Simulation summary

Crystal & Symmetry & System & Functional & Result \\
\hline
thallium antimony telluride (TlSbTe$_{2}$) & No. 166 & at 1.5 GPa & DFT-r2SCAN & volume change -4.102 % \\
Rh$_{2}$RuTi$_{3}$ & No. 123 & - & PET-OMat-S (machine-learned potential) & Hill-averaged shear modulus G$_{H}$ 37.55 GPa; E$_{Hill}$ 105.6 GPa; C$_{11}$ 206.8 GPa; C$_{12}$ 187.2 GPa; C$_{13}$ 161.2 GPa; C$_{33}$ 244.0 GPa \\